Crystal & Space group & Case & Method & Remark & Result \\
\hline
polar orthorhombic HfO$_{2}$ & Pca2$_{1}$ & carbon-for-oxygen substitution ($\mathrm{C_{O}}$), charge +3, spin 1/2, on the O site with 4 Hf at a mean 2.18 Å, about C1 symmetry, nucleus: C with 2 O at 1.39 Å and 3 Hf at 2.25 to 2.74 Å, part of the defect and with the most spin & HSE06 & the electron may be partly the host's own & ¹³C Fermi contact term a 81.1 MHz; axial component b of the carbon-13 hyperfine tensor (A∥ = a + 2b) 65.1 MHz; integrated spin magnetization in the atom's Voronoi volume 0.578 electrons; site-projected net spin of s character (PAW sphere) 0.022 electrons; PAW-sphere p spin population of the atom 0.325 electrons \\
amorphous oxide with a metal composition of In:Ga:Zn = 1:3:2 & - & Ga atom (bonded to 4 O at 1.81 to 1.86 Å), defect-free, melt-quenched sample 4 & r2SCAN with semicore states & such values missed their lab check; a learned potential made the glass & ⁷¹Ga C_Q 17.6 MHz \\
Tc–I pair (neutral atoms, isolated) & - & lowest potential curve found, separated-atom asymptote set to zero & scalar-relativistic CCSD(T) & not checked against measurements & pair potential V(r) at r = 1.4 Å 51.67 eV; pair potential V(r) at r = 1.5 Å 33.64 eV; pair potential V(r) at r = 1.6 Å 21.58 eV; pair potential V(r) at r = 1.8 Å 7.468 eV; pair potential V(r) at r = 2 Å 1.206 eV; pair potential V(r) at r = 2.2 Å -1.427 eV \\
clean TiN(100) surface & - & tricarbonyl(trimethylenemethane)ruthenium adsorbed on a full inhibitor layer of N,N-dimethylaniline (bound by PhNMe2 → C8H10N* + ½ H2; 2.2 per nm²), 1.78 nm² supercell & optB88-vdW//r2SCAN+rVV10 & not checked against measurements; its electronic state is in doubt & adsorption energy of the intact molecule, negative when bound -0.69 eV \\